Simulation summary

Compound & Case & Theory & Remark & ε(+4/+3) − E$_{VBM}$, GaN [eV] \\
\hline
a Ga vacancy with added 3 H near the interface of Al2O3 on GaN(0001) & 0.8 Å into the GaN from interface 1, the Ga face, (0001), of GaN against Al2O3 & DFT-r2SCAN & one site in one model; a metastable level in HSE06; the defect moves or rebonds away from this site; includes a wider rearrangement of the stack; an unsure charge correction; the same calculation in HSE06 missed its lab check & 0.42 \\